Computed values

crystal; space group; system; functional; IP [eV]
Rb2Li2PbO4(010) surface; #12; 6.9 Å slab; DFT-PBEsol; 4.05
KIrS2(11-20) surface; #166; 9.3 Å slab; mBEEF; 3.71
In4GaAs4Sb(100) surface; #119; 8.6 Å slab; sX-LDA; 5.07
KAgSe(100) surface; #129; 17.8 Å slab; DFT-HSE06; 4.10